We ran RPBE//rev-vdW-DF2 on oxygen transfer from HCO* to the Sc/Si-terminated ScSi(010) surface (c < a < b axis convention) to give CH* and O* (remark: not checked against measurements) and found that its reaction energy relative to isolated adsorbed species, without coadsorbate interactions is -1.01 eV. We ran RPBE//rev-vdW-DF2 on the reaction Ni(Me-amd)2* → Ni(Me-amd)* + Me-amd* on Al-terminated Ni2Al3(10-11) (Me-amd: N,N'-dimethylacetamidinate) (remark: this method puts whole depositions too far uphill) and found that its reaction energy relative to isolated adsorbed species, without coadsorbate interactions is -1.51 eV. We ran rev-vdW-DF2 on the reaction cyclo[CCH2CH2CHCHCH2CH2CH]* → cyclo[CCH2CHCHCHCH2CH2CH]* + H* on Al/Cu-terminated θ-CuAl2(101) (remark: not checked against measurements) and found that its reaction energy relative to isolated adsorbed species, without coadsorbate interactions is 0.05 eV. We ran rev-vdW-DF2 on HCOOH* → CHOH* + O* on Cp-precovered Rh(111) (1.3 Cp/nm²) (slab area 1.57 × 10⁻¹⁴ cm² per cell) (remark: not checked against measurements) and found that its reaction energy relative to isolated adsorbed species, without coadsorbate interactions is 0.13 eV. We ran rev-vdW-DF2 on r²SCAN+rVV10 geometries on the reaction Si-H + CH3OH → Si-OCH3 + H2 of one molecule with one Si-H bond in a-Si:H (10% H, H12Si108 cell) (lowest of all such bonds tested) (remark: the same calculation in r2SCAN+rVV10 missed its lab check on reaction energies; a learned potential made the glass; some cells of the glass have a lower form) and found that its energy change on reaction (starting from the free gas and the empty glass, by-product lost to the gas phase, negative if energetically favoured) is -0.79 eV. When HCOOH* → CHOH* + O* on Mo(110) precovered with 2.7 N(CH3)2/nm² (slab area 1.12 × 10⁻¹⁴ cm² per cell) is calculated with rev-vdW-DF2 (remark: not checked against measurements), the reaction energy relative to isolated adsorbed species, without coadsorbate interactions is -1.32 eV. We ran RPBE//rev-vdW-DF2 on the decomposition of surface-bound CoCl2 to surface-bound CoCl and Cl on Si-terminated CoSi2(111) bearing an Cl precoverage of 9.0 per nm² (slab area 1.12 × 10⁻¹⁴ cm² per cell) (remark: this method puts whole depositions too far uphill; the surface itself rearranges; the layer rearranges into a higher form than its reference, and a lower one may exist; an adsorbed state may be short-lived; may include a further rebuilding of the surface) and found that its reaction energy relative to isolated adsorbed species, without coadsorbate interactions is 0.03 eV. When the etch step (*Si)SiF3 + F2(g) → *SiF + SiF4(g) (F2 breaking the last Si-Si back bond; once the site has reacted with 2 F2) on Si(110) surface with each topmost Si atom bonded to one F atom (simulation box with 1.25 nm² in-plane area) is calculated with rev-vdW-DF2//r²SCAN+rVV10 (remark: not checked against measurements; may include the relief of strain in an etched pit), the ΣE(isolated products) − ΣE(isolated reactants) is -8.66 eV. We ran rev-vdW-DF2//r²SCAN+rVV10 on the reaction C2H5* → H* + C2H4(g) (β-hydride elimination; the group's β H atom goes to a surface As atom that is three or more bonds from its site) at two bonded surface atoms (In-C2H5 and bare As) on otherwise clean InAs(110) surface (slab model with a 1.57 nm² lateral cell) (remark: not checked against measurements; the initial surface has a lower form) and found that its reaction energy with products at infinite separation is 0.87 eV and its reaction energy ΔE before by-product desorption, products adsorbed is 0.48 eV. When CH2* → CH* + H* on the Al-terminated NiAl(100) surface is calculated with RPBE//rev-vdW-DF2 (remark: not checked against measurements), the reaction energy relative to isolated adsorbed species, without coadsorbate interactions is 0.07 eV. We ran HSE06-D3(BJ)//r²SCAN+rVV10 on the ligand transfer F* + SiBr(CH3)3 → Br* + SiF(CH3)3, which hands Br to a top Ga atom (originally bonded to 3 F and 2 O) on fluorinated beta-Ga2O3(010), 11.6 F/nm² (periodic surface cell, 1.37 nm² in area) (remark: not checked against measurements; the ligand ends on another atom; the surface is metastable, as it has a lower form) and found that its ΔE_reaction, most strongly bound state found to noninteracting products is 1.08 eV. When the reaction N-SiH2(NHtBu)* + NH2 → N-SiH2(NH2)* + NHtBu (ligand's substitution by a radical; following N-H* + SiH2(NHtBu)2 → N-SiH2(NHtBu)* + tBuNH2; the grafted Si is bonded to one NH of the surface) on NH2/NH-terminated β-Si3N4(0001) (6.0 NH2 nm⁻², 6.0 NH nm⁻²) (slab model with a 1.50 nm² lateral cell) is calculated with rev-vdW-DF2//r²SCAN+rVV10 (remark: not checked against measurements), the energy change on going from the separated reactants to the separated products is -0.30 eV, the reaction energy excluding product desorption (separated reactants to adsorbed products) is -0.63 eV and the E_des of the gaseous product is 0.33 eV. We ran optB88-vdW//rev-vdW-DF2 on the elementary step NH3(ads) + O(ads) → NH2(ads) + OH(ads) on tetragonal MoSi2(110) (Mo/Si termination) (remark: not checked against measurements) and found that its reaction energy relative to isolated adsorbed species, without coadsorbate interactions is 0.48 eV. We ran r²SCAN+rVV10//rev-vdW-DF2 on the reaction Al(CH3)Cl* → Al(CH3)* + Cl* on Al/Ru-terminated RuAl(110) (remark: this method puts whole depositions too far uphill; the slab's lower magnetic state isn't used) and found that its reaction energy relative to isolated adsorbed species, without coadsorbate interactions is -0.11 eV. When the reaction Al-O + H2 → Al-H + H-O of one molecule with one Al-O bond in a-Al3O3N (lowest of all such bonds tested) is calculated with r²SCAN+rVV10 (remark: this method missed its lab check on reaction energies; a learned potential made the glass; the search is unsure in glasses with a metal; the attacked bond doesn't fully break), the net reaction energy E_rxn (reference: molecule in vacuum and empty glass matrix, negative values favorable) is 0.27 eV. We ran RPBE//rev-vdW-DF2 on the elementary step SiCl2F* → SiClF* + Cl* at the Si/Ti-terminated (0001) surface of Ti5Si3 (remark: not checked against measurements; the program warned about an electronic state) and found that its reaction energy relative to isolated adsorbed species, without coadsorbate interactions is -1.12 eV. When the reaction CH4* → CH3* + H* on Ru/Si-terminated CsCl-type RuSi(110) precovered with 8.2 CH3 per nm² (slab area 0.97 × 10⁻¹⁴ cm² per cell) is calculated with rev-vdW-DF2 (remark: not checked against measurements; the surface itself rearranges; the layer rearranges into a higher form than its reference, and a lower one may exist), the reaction energy relative to isolated adsorbed species, without coadsorbate interactions is 1.55 eV. When the reaction AsH2* + H* → AsH* + H2(g) (elimination from an adsorbed fragment; the group's H leaves with the other site's H, and its As atom bonds to that site) at two bonded surface atoms (Al-AsH2 and As-H) on otherwise clean AlAs(110) (1.36 nm² cell) is calculated with r²SCAN+rVV10 (remark: not checked against measurements), the reaction energy with products at infinite separation is 0.49 eV. We ran PBE0-D3(BJ) on r²SCAN+rVV10 geometries on the reaction Si-H + HCl → Si-Cl + H2 of one molecule with one Si-H bond in silicon-rich hydrogenated amorphous silicon nitride (SiN:H) with 13% H (modelled as Si52N56H16) (mean over 3 typical bonds) (remark: the same calculation in r2SCAN+rVV10 missed its lab check on reaction energies; the glass is a bond-switching model; many such bonds gave no path) and found that its energy change on reaction (starting from the free gas and the empty glass, by-product lost to the gas phase, negative if energetically favoured) is -0.48 eV. When the reaction Zn-O + H2 → Zn-H + H-O of one molecule with one Zn-O bond in a-ZnSnO3 (at one 2 Å bond between the attacked Zn (bonded to 4 O) and the leaving O (bonded to 1 Zn and 2 Sn, at 102° and 117° to the bond), selected for its low transition state) is calculated with r²SCAN on r²SCAN+rVV10 geometries (remark: the same calculation in r2SCAN+rVV10 missed its lab check on reaction energies; a learned potential made the glass; other bonds change too; the search is unsure in glasses with a metal; reducing the cations instead may be far more favourable), the net reaction energy E_rxn (reference: molecule in vacuum and empty glass matrix, negative values favorable) is 0.68 eV. We ran RPBE//rev-vdW-DF2 on the reaction Al(N(CH3)2)(Cp)* → Al(N(CH3)2)* + (Cp)* on Al-terminated D023-ZrAl3(110) (remark: this method puts whole depositions too far uphill) and found that its reaction energy relative to isolated adsorbed species, without coadsorbate interactions is 0.29 eV. When the etch step *Al + *OH + HF(g) + HF(g) → *Al-F + HF(g) + H2O(g) (HF turning OH into H2O, with a second HF as the proton's relay) on hydroxylated α-Al2O3(0001), with 15.3 bridging OH per nm² (1.37 nm² cell) is calculated with HSE06-D3(BJ)//r²SCAN+rVV10 (remark: not checked against measurements), the reaction energy ΔE = E(separated products) − E(separated reactants), best site found is -0.66 eV. When the elementary step HfI3* → HfI2* + I* at the Hf/N-terminated (100) surface of HfN is calculated with r²SCAN+rVV10//rev-vdW-DF2 (remark: this method puts whole depositions too far uphill), the reaction energy relative to isolated adsorbed species, without coadsorbate interactions is -0.09 eV. We ran r²SCAN+rVV10//rev-vdW-DF2 on the reaction SiH2I2* → SiHI2* + H* on Si-terminated IrSi(011) (axes b < a < c) precovered with 8.9 Cl per nm² (1.57 nm² cell) (remark: not checked against measurements; it may split as it lands) and found that its reaction energy relative to isolated adsorbed species, without coadsorbate interactions is -1.49 eV.